First-principles data

| crystal | space group | case | functional | remark | ²⁷Al principal hyperfine constant A_ii (smallest in magnitude) [MHz] | ²⁷Al principal hyperfine constant A_ii (middle in magnitude) [MHz] | aluminum-27 A-tensor principal value with the largest magnitude [MHz] |
|---|---|---|---|---|---|---|---|
| zircon-type ZrSiO4 | - | (Al_Si + Vac_O) complex, charge 0, spin 1/2, about Cs symmetry, nucleus: Al with 3 O at 1.71 to 1.72 Å, part of the defect and with the most spin | hybrid DFT (HSE06) | the isotropic part lacks core polarization | 263 | 264 | 339 |
| alpha-Al2O3 | R-3c | Hf on Al's site next to a vacancy of O, charge 0, spin 1/2, about C1 symmetry, nucleus: Al with 5 O at 1.85 to 2.00 Å, 3.15 Å from the atom with the most spin | hybrid DFT (HSE06) | the isotropic part lacks core polarization | -47.1 | -47.9 | -54.4 |
| wurtzite aluminum nitride | - | (Mg_Al + Zr_Al) complex, charge +1, spin 1/2, about Cs symmetry, nucleus: Al with 4 N at 1.87 to 1.91 Å, 1.91 Å from the atom with the most spin, mean of 2 alike | hybrid DFT (HSE06) | the isotropic part lacks core polarization | -24.5 | -27.1 | -28.2 |
| rutile tin dioxide | P4_2/mnm | (Al_Sn + Al_Sn) complex, charge -1, spin 1/2, about Cs symmetry, nucleus: Al with 6 O at 1.89 to 2.11 Å, part of the defect, 2.11 Å from the atom with the most spin | hybrid DFT (HSE06) | the isotropic part lacks core polarization | -11.8 | -14.4 | -14.5 |